We ran r²SCAN on Sc<sub>7</sub>Ge<sub>2</sub>Te<sub>2</sub> (No. 44) (uniaxially strained by -0.75% along [001]) and found that its distance from Te to its farthest first-shell neighbor is 3.044 angstrom and its mean lateral strain ε<sub>lat</sub> is 0.218 %.
We ran HSE on Cd2Hg2Te3S (P1) (-2% uniaxial strain along [001]) and found that its distance from Te to its farthest first-shell neighbor is 2.850 angstrom and its mean lateral strain ε<sub>lat</sub> is 0.784 %.